Computed values

Task: estimate the PBEsol result for Mn at the (11-21)[1-100] symmetric tilt grain boundary in hcp Ru (substituted for Ru, areal solute concentration 2.39 atoms/nm²).
Answer: magnetic moment of the Mn solute 2.26 μB

Q: What does LAK on r2SCAN geometries give for a Zn atom (bonded to 4 O; 3.73 Å from the defect) at interstitial H (charge -1; as a hydroxyl; nearest metals Zn at 2.4 Å, Ga at 2.6 Å, In at 2.6 Å, In at 2.9 Å and Zn at 3.2 Å) in a-InGaZnO₄ (remark: such values missed their lab check; a learned potential made the glass; it may ionize in a larger cell; metals trap two of the electrons, and in HSE06 such forms are almost never as stable as charge +1; includes a lasting rearrangement of the glass)?
A: The quadrupole coupling C_Q of ⁶⁷Zn is -16.8 MHz.

Task: estimate the r2SCAN+rVV10 result for tetragonal (P42/nmc) ZrO2 with N on 1.56% of the anion sites and F on 1.56% of the anion sites (supercell of Zr₃₂O₆₂NF, σ_ij = 0 for all components).
Answer: volume per cation site 33.65 Å³

Q: What does one-shot HSE06 on r2SCAN+rVV10 orbitals and geometries give for a substrate-free HfO₂ film 6 cation layers thick, cut parallel to the (110) plane of the tetragonal P42/nmc crystal (indexing cell: 3.6 × 3.6 × 5.2 Å, surface substitution: 3 O by 2 N, substitutions per face: 1 per 26 Å² cell) (remark: not checked against measurements)?
A: The energy of the crystal that it was cut from relative to the bulk monoclinic (P21/c) phase is 155.5 meV per cation.